vdW-DF-cx gives Zn2InSb2 (space group I4/mmm, No. 139) (+2.4% biaxial strain in the (110) plane, other dimensions held) a density of states within about 0.2 eV of the Fermi energy of 0.337 states/eV per atom, an elastic strain energy of 5.607 meV per atom and a mean in-plane stress σ_∥ (positive = tensile) of 1.462 GPa. r²SCAN predicts that Zr4NO (space group I41md) (-3% uniaxial strain along [001]) has a cell volume per atom of 15.8 Å³ per atom.